Simulation summary

Q: What does HSE12s give for tetragonal La4PSeS2 (I-4m2, no. 119)?
A: The density of electronic states g(E) within roughly 0.4 eV on either side of the Fermi level is 0.377 states/eV per atom and the energy relative to the composition-weighted average of La4PSe3 and La4PS3 in their I4/mmm forms is 8.502 meV per atom.

Task: estimate the r2SCAN+SOC result for Ge on the Si site (next to 2 Ni) in monoclinic HfPt2NiSi4 (Pm, no. 6) (site fraction 1/16).
Answer: density of electronic states g(E) within roughly 0.4 eV on either side of the Fermi level 0.346 states/eV per atom

Task: estimate the LDA result for Zn substituting for Si (site 1 of 3) in Co3Ni2Si10 (I4/mmm) (5% Zn).
Answer: density of electronic states g(E) within roughly 0.4 eV on either side of the Fermi level 0.281 states/eV per atom

Task: estimate the LDA+U result for Sc substituting for Ca in SrCa2Mg9 (R-3m) (1 in 8).
Answer: density of electronic states g(E) within roughly 0.4 eV on either side of the Fermi level 0.664 states/eV per atom

Q: What does LDA give for Li substituting for Au (next to 2 Au and 10 Ni) in Ni13Au3 (Amm2) (1 in 6)?
A: The density of electronic states g(E) within roughly 0.4 eV on either side of the Fermi level is 1.503 states/eV per atom, the total magnetic moment per cell is 14.49 μ_B and the maximum local spin moment is 0.634 μ_B.

Q: What does GGA-PBEsol give for a neutral Cu-site vacancy in tetragonal TiCuAl4 (I4/mmm, no. 139) (24-atom host supercell)?
A: The density of electronic states g(E) within roughly 0.4 eV on either side of the Fermi level is 0.866 states/eV per atom.

Task: estimate the LDA result for hexagonal Ta2V3Rh (P63/mmc, no. 194).
Answer: density of electronic states g(E) within roughly 0.4 eV on either side of the Fermi level 0.988 states/eV per atom

Task: estimate the r2SCAN+D3(BJ) result for HfTi2TaN4 (P3m1).
Answer: density of electronic states g(E) within roughly 0.4 eV on either side of the Fermi level 0.360 states/eV per atom

Q: What does LDA give for monoclinic Sc6SeS5 (C2/m, no. 12)?
A: The density of electronic states g(E) within roughly 0.4 eV on either side of the Fermi level is 0.524 states/eV per atom.

Task: estimate the r²SCAN result for hexagonal SrAg2Al3 (P6/mmm, no. 191).
Answer: density of electronic states g(E) within roughly 0.4 eV on either side of the Fermi level 0.260 states/eV per atom

Task: estimate the HSE06 result for tetragonal Pd4Pt4SiGe3 (I4mm, no. 107).
Answer: density of electronic states g(E) within roughly 0.4 eV on either side of the Fermi level 0.150 states/eV per atom and energy relative to the composition-weighted average of PdPtGe and PdPtSi in their P4/nmm forms 1.757 meV per atom

Task: estimate the optB88-vdW result for trigonal Sc6PtTe2 (P31m, no. 157).
Answer: density of electronic states g(E) within roughly 0.4 eV on either side of the Fermi level 1.119 states/eV per atom

Q: What does r2SCAN+rVV10 give for Au on the Ir site (site 1 of 2) in orthorhombic TaIr (Pmma, no. 51) (site fraction 1/12)?
A: The density of electronic states g(E) within roughly 0.4 eV on either side of the Fermi level is 0.700 states/eV per atom.

Task: estimate the r2SCAN+SOC result for a neutral Ga-site vacancy (14-fold site) in rhombohedral ScRh4Ga3 (R-3m, no. 166) (32-atom host supercell).
Answer: density of electronic states g(E) within roughly 0.4 eV on either side of the Fermi level 0.226 states/eV per atom

Task: estimate the HSE06 result for Ga on the Sn site in monoclinic Ni6SnSe2 (Cm, no. 8) (site fraction 1/4).
Answer: density of electronic states g(E) within roughly 0.4 eV on either side of the Fermi level 0.382 states/eV per atom

Task: estimate the HSE06 result for hexagonal Hf5Al (P-62m, no. 189).
Answer: density of electronic states g(E) within roughly 0.4 eV on either side of the Fermi level 0.484 states/eV per atom